crystal & case & method & remark & log10 of the fraction of collisions leading to reaction at 100 °C (high-pressure limit) & log10 of the fraction of collisions leading to reaction at 200 °C (high-pressure limit) & log10 of the fraction of collisions leading to reaction at 300 °C (high-pressure limit) & log10 of the fraction of collisions leading to reaction at 400 °C (high-pressure limit) \\
\hline
gas-phase protonolysis Rh(hfac)(CO)2 + HCOOH → Rh(HCOO)(CO)2 + Hhfac & Hhfac: hexafluoroacetylacetone (enol), hfac: hexafluoroacetylacetonate & transition-state theory with Eckart tunneling on ωB97M-V//ωB97X-D3(BJ) & this method missed its lab check on rates; part of the path wasn't followed, so the barrier may be higher & -7.3 & -6.7 & -6.4 & -6.1 \\
gas-phase protolysis AlH(CH3CH(CH3)O)(CH3) + H2 → AlH2(CH3CH(CH3)O) + CH4 & - & transition-state theory with Eckart tunneling on ωB97M-V//ωB97X-D3(BJ) & this method missed its lab check on rates & -21.5 & -17.8 & -15.3 & -13.5 \\
gas-phase protolysis Si(CH3)3(N(CH3)2) + CH3C(O)OH → Si(CH3)3(OC(CH3)(O)) + HN(CH3)2 & - & transition-state theory with Eckart tunneling on ωB97M-V//ωB97X-D3(BJ) & this method missed its lab check on rates; overstated, as the saddle lies below the reactants & -8.7 & -8.4 & -8.1 & -8.0 \\
Nb(CH2)(CH3)2Cl2 + NH3 abstraction channel of the gas-phase Nb(CH3)3Cl2 + NH2 reaction & - & transition-state theory with Eckart tunneling on ωB97M-V//ωB97X-D3(BJ) & not checked against measurements & -6.3 & -5.8 & -5.5 & -5.1 \\
gas-phase ligand exchange MoCp2Cl2 + SiH3N(CH3)2 → Mo(N(CH3)2)Cp2Cl + SiH3Cl & - & transition-state theory with Eckart tunneling on ωB97M-V//ωB97X-D3(BJ) & not checked against measurements; part of the path wasn't followed, so the barrier may be higher & -27.1 & -23.1 & -20.4 & -18.5 \\
homogeneous gas reaction Si(OCH3)4 + O → Si(OCH2)(OCH3)3 + OH (abstraction by O) & - & transition-state theory with Eckart tunneling on ωB97M-V//ωB97X-D3(BJ) & - & -3.5 & -3.3 & -3.2 & -3.0 \\
addition reaction WOCl4 + HF → W(OH)Cl4F in the gas phase & - & transition-state theory with Eckart tunneling on ωB97M-V//ωB97X-D3(BJ) & not checked against measurements; may be far slower at low pressure & -15.1 & -12.9 & -11.3 & -10.2 \\
gas-phase ligand exchange MoO2(acac)2 + SiH3N(CH3)2 → MoO2(N(CH3)2)(acac) + SiH3OC(CH3)(CHC(CH3)(O)) & acac: acetylacetonate & transition-state theory with Eckart tunneling on ωB97M-V//ωB97X-D3(BJ) & not checked against measurements & -17.7 & -15.7 & -14.4 & -13.4 \\